Simulation summary

When a neutral S vacancy (next to 2 Re and 1 V) in V2ReMoS8 (Pmm2) (24-atom cell) is calculated with r2SCAN+rVV10, the mean radial displacement of the defect's first coordination shell (positive outward) is -0.011 angstrom and the largest displacement of a host atom is 0.058 angstrom.
We ran r2SCAN on a neutral molybdenum antisite on the titanium site (Mo_Ti) in Ti2MoAu (P4/mmm, No. 123) (periodic cell with 32 atoms) and found that its mean radial displacement of the defect's first coordination shell (positive outward) is 0.000 angstrom and its largest displacement of a host atom is 0.044 angstrom.
When a neutral sulfur monovacancy (V_S) (next to 5 Pb and 1 Sn) in Pb3SnS4 (P21/m, No. 11) (periodic cell with 32 atoms) is calculated with r2SCAN, the mean radial displacement of the defect's first coordination shell (positive outward) is -0.129 angstrom and the largest displacement of a host atom is 0.330 angstrom.
We ran r2SCAN on a neutral iridium monovacancy (V_Ir) (site 1 of 2) in Hf2FeIr2CuGa2 (P-4m2, No. 115) (periodic cell with 32 atoms) and found that its mean radial displacement of the defect's first coordination shell (positive outward) is -0.091 angstrom and its largest displacement of a host atom is 0.143 angstrom.
When a neutral Au-on-Ge antisite in Ca3AuIn3Ge2 (P31m) (27-atom cell) is calculated with r2SCAN, the mean radial displacement of the defect's first coordination shell (positive outward) is -0.003 angstrom and the largest displacement of a host atom is 0.066 angstrom.
We ran PBEsol on a neutral tin monovacancy (V_Sn) in Ag2CoSn3Se8 (R-3m, No. 166) (periodic cell with 28 atoms) and found that its mean radial displacement of the defect's first coordination shell (positive outward) is -0.156 angstrom and its largest displacement of a host atom is 0.427 angstrom.
When a neutral arsenic monovacancy (V_As) (site 1 of 2) in In7P2As2Sb3 (P1, No. 1) (periodic cell with 28 atoms) is calculated with r2SCAN, the mean radial displacement of the defect's first coordination shell (positive outward) is -0.203 angstrom and the largest displacement of a host atom is 0.862 angstrom.
When a neutral S vacancy (site 5 of 5) in Cd5Zn3S7Te (Cm) (32-atom cell) is calculated with r2SCAN, the mean radial displacement of the defect's first coordination shell (positive outward) is -0.023 angstrom and the largest displacement of a host atom is 0.573 angstrom.
When a neutral oxygen monovacancy (V_O) (next to 2 Ga and 1 Ge) in Sc2Ga2GeO8 (C2/m, No. 12) (periodic cell with 26 atoms) is calculated with HSE06, the mean radial displacement of the defect's first coordination shell (positive outward) is -0.007 angstrom and the largest displacement of a host atom is 0.198 angstrom.
When a neutral Cl vacancy in AlCl3 (R-3) (32-atom cell) is calculated with r2SCAN+D3(BJ), the mean radial displacement of the defect's first coordination shell (positive outward) is -0.030 angstrom and the largest displacement of a host atom is 0.208 angstrom.
When a neutral Hf vacancy (next to 6 Se) in Hf3Zr2S6Se4 (P3m1) (45-atom cell) is calculated with r2SCAN+D3(BJ), the mean radial displacement of the defect's first coordination shell (positive outward) is -0.121 angstrom and the largest displacement of a host atom is 0.127 angstrom.
We ran HSE06 on a neutral tellurium monovacancy (V_Te) (site 5 of 6) in HgZnTe2 (P1, No. 1) (periodic cell with 24 atoms) and found that its mean radial displacement of the defect's first coordination shell (positive outward) is -0.293 angstrom and its largest displacement of a host atom is 2.713 angstrom.
When a neutral antimony monovacancy (V_Sb) (site 2 of 8) in In4Ga3AlSb8 (Pm, No. 6) (periodic cell with 32 atoms) is calculated with r2SCAN, the mean radial displacement of the defect's first coordination shell (positive outward) is -0.126 angstrom and the largest displacement of a host atom is 0.692 angstrom.
When a neutral germanium antisite on the iodine site (Ge_I) (next to 2 Ge) in Cs2GeI4 (I4/mmm, No. 139) (periodic cell with 35 atoms) is calculated with r2SCAN, the mean radial displacement of the defect's first coordination shell (positive outward) is -0.381 angstrom and the largest displacement of a host atom is 0.676 angstrom.
When a neutral chromium monovacancy (V_Cr) in CrI3 (chromium triiodide) (P-31m, No. 162) (periodic cell with 24 atoms) is calculated with r2SCAN+D3(BJ), the mean radial displacement of the defect's first coordination shell (positive outward) is 0.086 angstrom and the largest displacement of a host atom is 0.087 angstrom.
When a neutral barium antisite on the lanthanum site (Ba_La) in BaLa2Se3 (P-3m1, No. 164) (periodic cell with 24 atoms) is calculated with r2SCAN, the mean radial displacement of the defect's first coordination shell (positive outward) is 0.101 angstrom and the largest displacement of a host atom is 0.125 angstrom.
We ran r2SCAN on a neutral magnesium monovacancy (V_Mg) (site 3 of 3) in Mg5Sc3 (Cmmm, No. 65) (periodic cell with 32 atoms) and found that its mean radial displacement of the defect's first coordination shell (positive outward) is -0.050 angstrom and its largest displacement of a host atom is 0.425 angstrom.
When a neutral niobium monovacancy (V_Nb) in Hf2NbMo3 (R-3m, No. 166) (periodic cell with 24 atoms) is calculated with r2SCAN, the mean radial displacement of the defect's first coordination shell (positive outward) is -0.103 angstrom and the largest displacement of a host atom is 0.104 angstrom.
We ran r2SCAN on a neutral nickel monovacancy (V_Ni) in Heusler ScNi2Ga (periodic cell with 32 atoms) and found that its mean radial displacement of the defect's first coordination shell (positive outward) is -0.040 angstrom and its largest displacement of a host atom is 0.139 angstrom.
When a neutral oxygen monovacancy (V_O) (site 2 of 4) in WTiIr2O8 (Cmm2, No. 35) (periodic cell with 24 atoms) is calculated with r2SCAN, the mean radial displacement of the defect's first coordination shell (positive outward) is -0.356 angstrom and the largest displacement of a host atom is 0.648 angstrom.
When a neutral Ti vacancy (next to 6 Si, 2 Ti and 4 W) in W2TiMoSi4 (Pmm2) (32-atom cell) is calculated with r2SCAN, the mean radial displacement of the defect's first coordination shell (positive outward) is -0.090 angstrom and the largest displacement of a host atom is 0.194 angstrom.
We ran r2SCAN on a neutral nickel monovacancy (V_Ni) in Ca2PtNiN (P4/mmm, No. 123) (periodic cell with 30 atoms) (remark: doubtful) and found that its mean radial displacement of the defect's first coordination shell (positive outward) is 0.080 angstrom and its largest displacement of a host atom is 0.080 angstrom.
We ran r2SCAN on a neutral carbon monovacancy (v_C) (site 6 of 6) in Nb3WV2C6 (Pm, No. 6) (periodic cell with 24 atoms) and found that its mean radial displacement of the defect's first coordination shell (positive outward) is 0.040 angstrom and its largest displacement of a host atom is 0.201 angstrom.
When a neutral C vacancy in TiZrCN (R3m) (28-atom cell) is calculated with r2SCAN, the mean radial displacement of the defect's first coordination shell (positive outward) is 0.110 angstrom and the largest displacement of a host atom is 0.153 angstrom.